free-standing ZrO2 slab (parent phase: monoclinic P21/c, orientation: (-111), cation layers: 6), 2 substitutional Al (surface-layer Zr site) and 1 V_O per 44 Å² supercell, clean slab
functional: LDA on r2SCAN+rVV10 geometries
remark: the same calculation in r2SCAN+rVV10 missed its lab check; the doped film is only metastable with the dopants in the middle
energy change on moving Al from the slab center to the given site (negative if downhill): -0.596 eV per Al

a free-standing (-111) film of 6 cation layers cut from monoclinic (P21/c) HfO2, bare, doped with 1 Al for Hf and 1 F for O per 44 Å² cell, dopants in the second cation layer
functional: LDA on r2SCAN+rVV10 geometries
remark: the same calculation in r2SCAN+rVV10 missed its lab check
energy change on moving Al from the slab center to the given site (negative if downhill): -0.202 eV per Al